First-principles data

formula, space group, functional, incompressibility [GPa], experimental value
triclinic IrBaO₅, P1̄, r2SCAN, 63, -
Ag6PdF12, R-3, r2SCAN, 66, -
rhombohedral SnMo₃Nb₃Si, R3, r2SCAN, 213, -
orthorhombic MgGd₂O₄, Pnma, r2SCAN, 86, -
Mg7Pd2Ga2, C2/m, r2SCAN, 66, -
monoclinic PbTl₂Rb₂O₆, C2/m, r2SCAN, 67, -
rhombohedral MnMgTe₂, R3m, r2SCAN+rVV10, 41, -
Cr2UO6, P-31m, r2SCAN+U, 218, -
tetragonal TlSe, -, r2SCAN+rVV10, 31, "bulk modulus 26.8 GPa (TlSe type (TlSe I), polycrystal, 298 K, high-pressure X-ray diffraction)"
monoclinic Pt₅Tl₂S₆, P2₁/c, r2SCAN, 73, -
tetragonal ordered Mg₀.₂Hg₀.₈Te, I4̄m2, r2SCAN, 39, -
rhombohedral SnRb₄Cl₆, R3̄c, r2SCAN+rVV10, 18, -
rhombohedral AgSbP₂Te₆, R3̄, r2SCAN+rVV10, 25, -
orthorhombic PdNbB, Cmcm, r2SCAN+rVV10, 249, -
cubic IrMnHf₂, Fm3̄m, PBEsol, 209, -
rhombohedral TaCuF₆, R3̄, r2SCAN+rVV10, 27, -
tetragonal GaNbCo₂, P4/mmm, r2SCAN+rVV10, 196, -
Y2Pt2In, P4/mbm, r2SCAN, 107, -
tetragonal Pt₃Pd₂, I4/mmm, r2SCAN, 230, -
Sc2HfN3, P-3m1, r2SCAN, 232, -
rhombohedral ordered W₀.₈₇₅Mo₀.₁₂₅, R3̄m, r2SCAN, 315, -
orthorhombic GeS, Pnma, r2SCAN+rVV10, 31, bulk modulus 40.7 GPa (alpha-SnS type)
monoclinic RhB₂₆N₂₇, Cm, r2SCAN+rVV10, 140, -
rhombohedral SnPbTe₂, R3̄m, r2SCAN, 43, -
Ag16Zn8Sn7VTe8S24, Cm, r2SCAN+rVV10, 59, -
Ba2Ru3O10, C2/m, r2SCAN, 116, -
orthorhombic PbY₄S₂, Cmcm, r2SCAN+rVV10, 79, -
monoclinic GdLi₃I₃Br₃, Cm, r2SCAN+rVV10, 17, -
orthorhombic NiErGe, Pnma, r2SCAN, 119, -
orthorhombic NiMn₃P₂, Pmc2₁, r2SCAN, 98, -
triclinic TaMnO₄, P1̄, r2SCAN, 177, -
rhombohedral Ca₇Ba₆, R3̄m, PBEsol, 13, -